Computed values

At the HSE06 hybrid DFT level, the (11$\bar{2}$0) surface plane of AuGaS$_2$ (space group R$\bar{3}$m) (5.4 Å thin film) (remark: doubtful: the cell's symmetry or starting geometry may have kept it from a lower structure) shows a γ$_{surf}$ of 0.4 J/m^2.
According to PET-OMat-S (machine-learned potential), Se substituting for P in Ca2Ni4PAs3 (space group P-4m2) (1 in 4) has a substitution energy of 0.4 eV.
At the DFT (PBEsol) level, the $\mathrm{In_{Sn}}$ defect (site 2 of 2) in AgSn$_2$As$_3$ (space group Cc) (1-in-12 replacement) shows a substitution energy of -0.1 eV.
According to DFT (PBEsol), a neutral S vacancy in Sc2MnS4 (space group Fd-3m) (28-atom cell, from the pure elements) (remark: not the ground state; doubtful: the cell isn't fully relaxed) has a defect formation energy of 3.7 eV.
At the HSE06 hybrid DFT level, In substituting for Ag in AgCu6 (space group R-3) (1 in 4) shows a substitution energy of -0.4 eV.
According to r2SCAN meta-GGA, the (110) surface plane of LiZrPtGa (space group F$\bar{4}$3m) (4.4 Å thin film) has an E$_{vac}$ − E$_F$ of 3.2 eV.
According to r2SCAN meta-GGA, the $\mathrm{I_{S}}$ defect (site 3 of 3) in wurtzite-stannite copper zinc tin sulphide (1-in-16 replacement) (remark: doubtful: two programs disagree under PBEsol) has a M$_{tot}$ per cell of 0.926 μ_B.
At the HSE06 hybrid DFT level, the neutral $\mathrm{H_{i}}$ defect in LaHS$_2$ (space group P2$_1$/m) (32-atom supercell) shows a calculated largest energy gap near the Fermi level of 3.071 eV and a calculated energy gap between occupied and unoccupied states of 0.000 eV.
At the HISS level, Mg$_4$Pt$_2$AgPd$_5$ (space group C2/m) (remark: doubtful: it includes the strain energy of another functional's geometry) shows a mixing energy relative to Mg$_2$PtPd$_3$ and Mg$_2$PtAg$_3$ in the Cmmm structure of -15.82 meV per atom.
In the lab, USeTe (Pnma) shows a saturation moment per atom of 0.3 μB (PbCl2 type). According to PBEsol+SOC, USeTe (space group Pnma) has a net magnetic moment μ of 0.5 Bohr magnetons per atom.
At the optB88-vdW level, the neutral $\mathrm{Sn_{Ti}}$ defect in Ti$_3$SnH (space group Pm$\bar{3}$m) (35-atom supercell) shows an electronic density of states near the Fermi level (within about 0.4 eV) of 0.931 states/eV per atom.
At the HSE06 hybrid DFT level, the (100) surface of PdAg4Sn (space group C2/m) (8.6 Å film) (remark: doubtful: it includes the strain energy of another functional's geometry) shows a γ$_{surf}$ of 0.8 J/m^2.